Calculated properties

Calculations on vanadium incorporated on the Zr sublattice in SrLa2ZrO6 in R3 (1 in 4) with PBEsol+U yield a net spin moment of the cell of 1 μB and a largest spin moment on one atom of 0.973 μB.
With LDA, we obtain for Co4SiGe3 in Cm a volume of 12 Å³ per atom.
Calculations on Ag incorporated on the Cd sublattice in MgCd2O3 in Cmc21 (1 in 12) with LDA (remark: doubtful: it includes the strain energy of another functional's geometry) yield a substitution energy of 2.9 eV.
With r2SCAN, we obtain for Mn incorporated on the Ag sublattice (site 1 of 3) in Ag2SnSe3 in Fdd2 (1 in 8) (remark: doubtful: the moment doesn't fit the electron count, so bands are partly filled on this k-mesh) a net spin moment of the cell of 4.223 μB and a largest spin moment on one atom of 4.221 μB.
With PBEsol, we obtain for the (100) surface of LaPdSb2 in P4/nmm (6.7 Å film) a work function of 3.9 eV.
With HSE06, we obtain for La incorporated on the Ba sublattice in Rb2BaO2 in C2/m (1 in 7) a calculated widest gap near the Fermi level of 0.463 eV and a calculated gap between filled and empty levels of 0.000 eV.
Calculations on a (001)-oriented surface of Ca2SiS4 in Fddd (11.2 Å film) with GW (G0W0@PBEsol) yield a calculated band gap of 4.8 eV.
Calculations on a (010)-oriented surface of KNaC2 in Pnma (5.4 Å film) with r2SCAN+D3(BJ)-ATM yield an ionization potential of 4.3 eV.
With N12, we obtain for HfRuPdGa in I-4m2 a density of states within about 0.4 eV of the Fermi level of 0.339 states/eV per atom.
With HSE06, we obtain for PdZnIn4 in P4/mmm (remark: doubtful: it includes the strain energy of another functional's geometry) a formation energy of -0.3 eV per atom.
With HSE06, we obtain for the (100) surface of LaIr2B2C in I4/mmm (3.8 Å film) a work function of 4.0 eV.
With PBEsol, we obtain for a (001)-oriented surface of Ru2Si in C2/m (5.4 Å film) a density of states within about 0.2 eV of the Fermi level of 1.099 states/eV per atom.
Calculations on a neutral interstitial O atom in BaNbAs in P4/nmm (24-atom cell) with HSE06 yield a density of states within about 0.4 eV of the Fermi level of 0.314 states/eV per atom.
Calculations on the (110) surface of MnFePtNi3 in P4mm (7.4 Å film) with vdW-DF-cx yield a density of states within about 0.2 eV of the Fermi level of 1.101 states/eV per atom, a spin polarisation near the Fermi level of -33.18 % and a largest spin moment on one atom of 3.925 μB.
Calculations on GaInSbAs in P1 with HSE06 yield a calculated band gap of 0.2 eV.
Calculations on the (110) surface of Fr2NbBr6 in Fm-3m (7.6 Å film) with HISS yield a density of states within about 0.2 eV of the Fermi level of 0.591 states/eV per atom.
Calculations on a (11-20)-oriented surface of MgPb2S3 in P-3m1 (12.0 Å film) with HISS (remark: doubtful: it includes the strain energy of another functional's geometry) yield a surface energy of 0.3 J/m².
Calculations on Nb incorporated on the Te sublattice in Sc2MnTeO8 in Cmmm (1 in 4) with TASK yield a net spin moment of the cell of 11 μB and a largest spin moment on one atom of 3.111 μB.
Calculations on a (001)-oriented surface of VMo2 in I4/mmm (9.2 Å film) with r2SCAN yield a mean distance to the nearest neighbour of 2.599 Å, a distance between the film's outermost nuclei of 7.370 Å and a shortest distance between two atoms of 2.565 Å.
Calculations on a neutral Cd vacancy (site 1 of 2) in YCd2BiO6 in R3 (40-atom cell, from the pure elements) with PET-OMat-S+D3(BJ) (machine-learned potential) yield a formation energy of 5.2 eV.
Calculations on the (100) surface of YNi2Zn4 in I4/mmm (9.5 Å film) with r2SCAN yield a surface energy of 1.4 J/m².
Calculations on Al substituting for Sn (site 5 of 5) in SiSn in Cm (1 in 15) with PET-OMat-S (machine-learned potential) yield a substitution energy of 0.1 eV.
With HSE06, we obtain for a (100)-oriented surface of LaIrSbO in P4/nmm (8.4 Å film) a calculated band gap of 0.0 eV.
With HSE06, we obtain for SrCa2MgAu4 in R-3m a density of states within about 0.2 eV of the Fermi level of 0.460 states/eV per atom.
Calculations on a (010)-oriented surface of CuInS2 in Pna21 (11.6 Å film) with PET-OMat-S (machine-learned potential) yield a surface energy of 0.4 J/m².
With PBEsol, we obtain for CdSnGe2O6 in C2/c a calculated band gap of 1.3 eV.
Calculations on a (0001)-oriented surface of Pt2In3 in P-3m1 (11.1 Å film) with v2-sregTM (remark: doubtful) yield a work function of 4.2 eV.
With r2SCAN+SOC, we obtain for La incorporated on the Ca sublattice in Ca2Ni4InSb3 in C222 (1 in 6) (remark: doubtful: it includes the strain energy of another functional's geometry) a substitution energy of -0.9 eV.
With TASK, we obtain for Ti incorporated on the Y sublattice (next to 3 Ca, 12 Mg and 1 Y) in CaMg8Y3 in P3m1 (1 in 9) (remark: doubtful) a net spin moment of the cell of 3.304 μB.
Calculations on Ni5SiAs in P4/mmm with PBEsol+DMFT yield a largest lasting moment of a d shell in the paramagnet of 0.055 μB, a largest instantaneous moment of a d shell of 0.998 μB and a mass enhancement of the quasiparticles of 1.325.
Calculations on a neutral As vacancy defect (site 2 of 3) in InGa4As5 in I-4m2 (30-atom cell) with r2SCAN+D3(BJ)-ATM yield a calculated widest gap near the Fermi level of 0.331 eV and a calculated gap between filled and empty levels of 0.000 eV. When Ga0.8In0.2As (alloy, F-43m) is measured, the band gap is 1.13 eV (film, 300 K, direct; epitaxial single crystal on (100) GaAs, n = 1e17-1e18 cm-3, electroreflectance).
With HSE06, we obtain for neutral Ge on the Hf site in HfZrGe2O8 in Pm (48-atom cell, from the pure elements) (remark: doubtful: two programs disagree under PBEsol) a formation energy of 6.0 eV.